Q: What does optB88-vdW//rev-vdW-DF2 give for *AlCl₃ + *NiCl₂ → *AlCl₄ + *NiCl on the mixed Al/Ni-terminated NiAl(110) surface (remark: this method puts whole depositions too far uphill)?
A: The reaction energy with each species adsorbed separately is 0.44 eV.

Task: estimate the r2SCAN+rVV10//rev-vdW-DF2 result for the reaction NH2N* → NH2* + N* on Mo(110) (remark: not checked against measurements).
Answer: reaction energy with each species adsorbed separately -1.99 eV

Task: estimate the r2SCAN+rVV10 result for the reaction Hf(NMe2)4 → HfC8H24N4(H)* (in which the surface's O-H bond parts, with what it took from the surface in brackets; Hf(NMe2)4 = tetrakis(dimethylamido)hafnium) on amorphous Si2N2O with 1.7 NH2, 3.4 OH and 3.4 NH per nm² (1.18 nm² cell) (remark: not checked against measurements; its edge-sharing tetrahedra may be unusually reactive; one patch of a glass that a learned potential made; the slab has a lower form).
Answer: reaction energy to the adsorbed products, relative to the separated reactants -1.72 eV

Task: estimate the HSE06-D3(BJ)//r2SCAN+rVV10 result for the reaction O-H* + Hf(OtBu)4 → O-Hf(OtBu)3* + tBuOH (Hf(OtBu)4 = tetrakis(tert-butoxo)hafnium) at a full inhibitor layer of acetic acid (bound by AcOH + OH* → C2H3O2* + H2O; 3.4 per nm²), less one molecule per cell, on amorphous SiO₂ with 4.1×10¹⁴ OH/cm² (1.45 nm² cell) (remark: not checked against measurements; one patch of a glass that a learned potential made; the separated products may be too high; the slab has a lower form).
Answer: energy of the separated products relative to the separated reactants -0.88 eV

Task: estimate the rev-vdW-DF2 result for the dissociation of adsorbed CCCHCHO into adsorbed CCCHCO and H on Cu(111) (remark: not checked against measurements).
Answer: reaction energy with each species adsorbed separately 0.84 eV

Task: estimate the optB88-vdW//rev-vdW-DF2 result for H transfer from adsorbed HCOOH to adsorbed acac, giving Hacac* + HCOO*, on Ir(111) (Hacac: acetylacetone (enol), acac: acetylacetonate) (remark: not checked against measurements).
Answer: reaction energy with each species adsorbed separately -0.51 eV

Q: What does ωB97M-V//r2SCAN+rVV10 give for the reaction C5H9O2* + H2O → tBuCOOH + OH* at a full inhibitor layer of pivalic acid (bound by tBuCOOH + NH2* → C5H9O2* + NH3; 3.4 per nm²) on amorphous Si₃N₄ with 4.3 NH₂ and 4.3 NH per 100 Å² of surface (1.16 nm² cell) (remark: r2SCAN+rVV10 missed its lab check on layers' densities and losses; its edge-sharing tetrahedra may be unusually reactive; one patch of a glass that a learned potential made; the slab has a lower form)?
A: The reaction energy to the adsorbed products, relative to the separated reactants is -0.82 eV, the energy of the separated products relative to the separated reactants is 0.18 eV and the gaseous product desorption energy is 1.00 eV.

Task: estimate the r2SCAN+rVV10 result for the reaction Zr-O + NH3 → Zr-NH2 + H-O of one molecule with one Zr-O bond in amorphous ZrO2 (at one 2.02 Å bond picked as typical, with the attacked Zr bonded to 7 O, and the leaving O to 3 Zr at angles of 107° and 145° to the bond) (remark: this method missed its lab check on reaction energies; a learned potential made the glass; other bonds change too; the search is unsure in glasses with a metal; the attacked bond doesn't fully break).
Answer: energy change on reaction, starting from the free gas and the gas-free glass (negative when favoured) 1.71 eV

Q: What does rev-vdW-DF2 give for the reaction cyclo[CCHCHCHCH]* → CHCHCHCHC* on Si-terminated ZrSi2(021) (axes c < a < b) (remark: not checked against measurements)?
A: The reaction energy with each species adsorbed separately is 0.36 eV.

Q: What does RPBE//rev-vdW-DF2 give for the reaction SiH3N(C(CH3)(NCH3))(CH3)* → Me-amd* + SiH3* on Sc/Si-terminated ScSi(010) (axes c < a < b) (Me-amd: N,N'-dimethylacetamidinate) (remark: not checked against measurements; the program warned about an electronic state)?
A: The reaction energy with each species adsorbed separately is -1.29 eV.

Task: estimate the rev-vdW-DF2 result for the reaction TaF4* → TaF3* + F* on Si-terminated TaSi2(10-12) (remark: this method puts whole depositions too far uphill).
Answer: reaction energy with each species adsorbed separately 0.28 eV

Q: What does RPBE//rev-vdW-DF2 give for BO* dissociation to B* and O* on γ-TiAl(110) with Al termination (remark: not checked against measurements)?
A: The reaction energy with each species adsorbed separately is 0.04 eV.

Q: What does optB88-vdW//rev-vdW-DF2 give for the bond scission of adsorbed SiH₃SiHSiH₃ that gives SiH₃SiH* and SiH₃* on the Si-terminated (111) surface of NiSi₂ (remark: not checked against measurements)?
A: The reaction energy with each species adsorbed separately is -0.22 eV.

Q: What does RPBE//rev-vdW-DF2 give for the dissociation of adsorbed NBN into adsorbed BN and N on Rh(111) (remark: not checked against measurements)?
A: The reaction energy with each species adsorbed separately is -0.28 eV.

Task: estimate the r2SCAN+rVV10//rev-vdW-DF2 result for the dissociation of adsorbed SiCH₃ into adsorbed CH₃ and Si on Ru(0001) (remark: not checked against measurements).
Answer: reaction energy with each species adsorbed separately 0.28 eV

Q: What does RPBE//rev-vdW-DF2 give for the reaction Ti(N(CH3)2)2(NH)Cl* → Ti(N(CH3)2)2NCl* + H* on N/Ti-terminated TiN(100) (remark: this method puts whole depositions too far uphill)?
A: The reaction energy with each species adsorbed separately is 0.82 eV.

Q: What does optB88-vdW//rev-vdW-DF2 give for the reaction AlBrCl2* → AlBrCl* + Cl* on Al-terminated Al3Ti(110) (remark: this method puts whole depositions too far uphill)?
A: The reaction energy with each species adsorbed separately is 0.19 eV.

Q: What does ωB97M-V//r2SCAN+rVV10 give for the reaction O-[C4H12NSi]* + HfCp(NMe2)3 → O-Hf(C5H5)(NMe2)2* + [C4H12NSi]NMe2 (HfCp(NMe2)3 = (cyclopentadienyl)tris(dimethylamido)hafnium) at a full inhibitor layer of bis(dimethylamino)dimethylsilane (bound by SiMe2(NMe2)2 + H* → SiC4H12N* + C2H7N; 1.7 per nm²), less one molecule per cell, on amorphous HfO₂ with 6.7×10¹⁴ OH/cm² (1.19 nm² cell) (remark: not checked against measurements; one patch of a glass that a learned potential made)?
A: The reaction energy to the adsorbed products, relative to the separated reactants is -1.35 eV and the energy of the separated products relative to the separated reactants is 0.01 eV.

Q: What does RPBE//rev-vdW-DF2 give for the reaction Ti(cyclo[CCHCHCHCH])(CH3)2(Cp)* → Ti(CH3)2(Cp)* + cyclo[CCHCHCHCH]* on Si-terminated C54-TiSi2(111) (remark: this method puts whole depositions too far uphill; the surface itself rearranges)?
A: The reaction energy with each species adsorbed separately is 0.60 eV.

Task: estimate the rev-vdW-DF2 result for the loss of one H atom from adsorbed 2,4-pentanedionate to give CH₃C(O)CHC(CH₂)O(a) and H(a) on Co(0001) (acac: acetylacetonate) (remark: not checked against measurements).
Answer: reaction energy with each species adsorbed separately -0.12 eV

Task: estimate the RPBE//rev-vdW-DF2 result for the reaction chain-C6* → CCCC* + C2* on Al-terminated θ-CuAl2(001) (chain-C6: a chain of bare carbon atoms) (remark: not checked against measurements).
Answer: reaction energy with each species adsorbed separately 0.43 eV

Q: What does rev-vdW-DF2 give for the dissociation of adsorbed CH₃NC(CH₃)NC into adsorbed CH₂NC(CH₃)NC and H on Ni(111) (remark: not checked against measurements)?
A: The reaction energy with each species adsorbed separately is 0.06 eV.

Task: estimate the r2SCAN+rVV10//rev-vdW-DF2 result for the reaction PtF2* + H* → PtF* + HF* on Si-terminated PtSi(011) (axes b < a < c) (remark: this method puts whole depositions too far uphill).
Answer: reaction energy with each species adsorbed separately -0.28 eV

Task: estimate the rev-vdW-DF2//r2SCAN+rVV10 result for the etch step (*Si)2(*SiCl)Si• + FNO(g) → (*Si)2(*SiCl)SiF + NO(g) (the dangling bond taking F from FNO) on Cl/Si(100)-(2×1) with Cl-Si-Si-Cl dimers (1.18 nm² cell) (remark: not checked against measurements).
Answer: energy of the separated products relative to the separated reactants -2.53 eV, energy of the adsorbed products relative to the separated reactants -2.64 eV and E_des of the gaseous product 0.11 eV